First-principles data

compound & space group & theory & G-modulus [GPa] & Young's modulus (Y) [GPa] \\
\hline
Ca₈Bi₅As & #82 & r2SCAN+rVV10 & 18 & 47 \\
Ag₈In₃ & #11 & DFT-r2SCAN & 26 & 70 \\
TiTa₂Se₇ & #12 & r2SCAN+D4 & 30 & 74 \\
Sc₂OsAl & #123 & r2SCAN+rVV10 & 74 & 184 \\
In₃Se₄ & #12 & r2SCAN+rVV10 & 17 & 44 \\
Ca₈Ga₂Al & #12 & r2SCAN+rVV10 & 19 & 47 \\
IrGe4 & P3121 & DFT-r2SCAN & 69 & 174 \\
NdPdSb & #194 & DFT-r2SCAN & 35 & 93 \\